DFT results

We ran DFT (PBEsol) on B2 RuSi (remark: without LO-TO splitting) and found that its highest phonon wavenumber at q = 0 (without LO–TO splitting) is 240 cm⁻¹.
We ran DFT (PBEsol) on ordered LiZn0.5Cd0.5As in P-4m2, No. 115 and found that its compression modulus is 56 GPa.
When NbSiC2 in P3m1 is calculated with DFT (PBEsol) (remark: doubtful), the electrical resistivity at 300 K is 107 μΩ cm.
When PbGaSnH in P3m1, No. 156 is calculated with r2SCAN meta-GGA (remark: without LO-TO splitting), the highest phonon wavenumber at q = 0 (without LO–TO splitting) is 1354 cm⁻¹.